formula, space group, case, method, remark, result, lab value
Ba3ZrHf2O9, Cmmm, -, MACE-MPA-0 (machine-learned potential), without LO-TO splitting, highest Γ-point phonon frequency 741 cm-1, -
BaCaMn₂O₆, "P6̄m2, no. 187", -, DFT (PBE), -, largest single-site spin moment (m_max) 2.718 μB, -
Ga₅AlP₆, "Cm, no. 8", -, PET-OMat-S (machine-learned potential), -, E_form -0.45 eV per atom, -
HfVN2, Imm2, on the lattice of NbVN2, revPBE, -, electronic density of states near the Fermi level (within about 0.2 eV) 0.440 states/eV per atom; ⟨vF⟩ 2.174 10⁵ m/s; DOS spin polarization near EF -21.83 %; largest single-site spin moment (m_max) 0.494 μB, -
HfPdSi, Pnma, +2.25% shear strain between [001] and [010], PET-MAD-S 1.6 (machine-learned potential), -, energy relative to the unstrained structure 2.420 meV per atom; shearing stress 2.152 GPa, -
cadmium metastannate, "R32, no. 155", P = 5 GPa, DFT (PBE), -, hole effective mass (harmonic mean over directions) 1.704 m0, -
Te2As2S, C2/m, +2.4% biaxial strain in the (100) plane, PET-OMat-S+D3(BJ) (machine-learned potential), -, cell volume per atom 25.7 Å^3/atom, -
Ta₅WN₆, "Pmm2, no. 25", -, PET-OMAD-S (machine-learned potential), without LO-TO splitting, highest Γ-point phonon frequency 580 cm-1, -
Tl₃AsSe₂S, "Cm, no. 8", "ε = +1.6% along [001], all other strain components zero", DFT (PBE), -, mean nearest-neighbour (NN) spacing 2.639 angstrom; shortest Tl nearest-neighbour distance 2.998 angstrom; d_max from Tl to its first coordination shell 3.562 angstrom, -
Ba2OI2, Ibam, -, DFT-LDA, -, Debye temperature ΘD from the average sound velocity 146.0 K, -
SnGe₂SeTe₂, "P3m1, no. 156", -, DFT (PBE), -, cell volume per atom 28.8 Å^3/atom, -
GeSi2O6, C222, -, DFT (PBEsol), -, ρ_calc 2.836 g/cc; mean nearest-neighbour (NN) spacing 1.629 angstrom; unit cell dimension a 5.140 angstrom; cell length b 9.043 angstrom; length of lattice vector c 5.664 angstrom; ⟨d⟩ from the Ge site to its 4 NNs 1.733 angstrom, -
Li₂H, "P3̄m1, no. 164", -, r2SCAN meta-GGA, -, electronic density of states near the Fermi level (within about 0.2 eV) 0.154 states/eV per atom; ⟨vF⟩ 7.817 10⁵ m/s, -
barium tritelluride, "P4̄2₁m, no. 113", -, r2SCAN meta-GGA, doubtful, total (electronic + ionic) dielectric constant 20.6, -
SrZrN₂, "R3̄m, no. 166", -, revTPSS, -, cell volume per atom 14.6 Å^3/atom, -
ordered Hf₀.₂₅Zr₀.₇₅O₂, "P4̄m2, no. 115", "-2.4% biaxial strain parallel to (001), zero out-of-plane strain", DFT (PBEsol), -, mean nearest-neighbour (NN) spacing 2.052 angstrom; shortest Zr nearest-neighbour distance 2.053 angstrom; d_max from Zr to its first coordination shell 2.055 angstrom, -
GaBP2, R3m, "+2% biaxial strain in the (0001) plane, other dimensions held", PBE+D4, -, calculated Eg 0.62 eV, -
Pt₅Rh₃, "I4/mmm, no. 139", -, DFT (PBEsol), -, unit cell dimension a 5.472 angstrom; length of lattice vector c 7.724 angstrom; ρ_calc 18.44 g/cc; mean nearest-neighbour (NN) spacing 2.733 angstrom; shortest Pt nearest-neighbour distance 2.733 angstrom; d_max from Pt to its first coordination shell 2.736 angstrom, -
SnCdO₂, "P4/nmm, no. 129", -, rev-vdW-DF2, -, ρ_calc 6.641 g/cc; mean nearest-neighbour (NN) spacing 2.241 angstrom; unit cell dimension a 4.053 angstrom; length of lattice vector c 8.011 angstrom; ⟨d⟩ from the Cd site to its 4 NNs 2.223 angstrom, -
ordered CdS₀.₅Se₀.₅, "R3m, no. 160", under biaxial strain of +0.5% in the (0001) plane, Stillinger-Weber (force field), without LO-TO splitting, highest Γ-point phonon frequency 361 cm-1, -
BST50, "P4/mmm, no. 123", "+1.5% biaxial strain parallel to (100), zero out-of-plane strain", DFT (PBEsol), -, calculated Eg 1.73 eV, "Ba0.5Sr0.5TiO3 (alloy, Pm-3m): optical gap 3.05 eV (film, spin-coated at 5500 rpm on Si, annealed at 850 C, Tauc plot from reflectance)"
AuCuAs, "P4/nmm, no. 129", -, PET-OMat-S (machine-learned potential), -, cell volume per atom 17.2 Å^3/atom, -
Ti₂N₂O, "Cmc2₁, no. 36", -, DFT (PBE), -, cell volume per atom 16.7 Å^3/atom, -
ZrSnSi₂O₈, "Immm, no. 71", -, rigid-ion Morse (force field), without LO-TO splitting, highest Γ-point phonon frequency 1010 cm-1, -